First-principles data

With r²SCAN, we obtain for Ca3Pt3Si (C2/m) a ħω_p (intraband, unscreened) of 3.36 eV, a minimum unscreened plasma energy over polarizations of 2.27 eV, a position of the lowest plasmon resonance of 10.51 eV, a −Re(ε)/Im(ε) at a wavelength of 633 nm of 0.21, a solar absorptance of an opaque sample of 44 % and a VLT (10 nm film) of 36 %.
With r²SCAN, we obtain for orthorhombic cobalt monophosphide a mean imaginary part of the interband dielectric function from 800 to 2500 nm of 14.
Calculations on monoclinic Nb2O13Se4 (Pc, monoclinic) with r²SCAN yield a conduction-band effective mass of 1.90 mₑ.
Calculations on tetragonal ordered BaMg2Ga1.5Al0.5 (P-4m2, tetragonal) with r²SCAN yield an average QTAIM atomic volume of Ba of 29.6 Å3, an average QTAIM atomic volume of Mg of 9.7 Å3, an average QTAIM atomic volume of Ga of 42.9 Å3 and an average QTAIM atomic volume of Al of 37.1 Å3.